Simulation summary

Q: What does DFT (PBEsol) give for Ga2AlPAs2 [P3m1]?
A: The modulus of rigidity (Hill average) is 44.48 GPa, the Young's modulus (Voigt–Reuss–Hill average) is 111.5 GPa, the elastic stiffness c11 is 143.6 GPa, the elastic stiffness c12 is 46.42 GPa and the elastic stiffness c13 is 36.88 GPa.

Q: What does DFT (PBEsol) give for Nb3AsP2 [Cm] (Cm-type order, 50% pairs of dissimilar atoms)?
A: The energy relative to the Cm ordering with 42% unlike pairs is -1.140 meV/atom.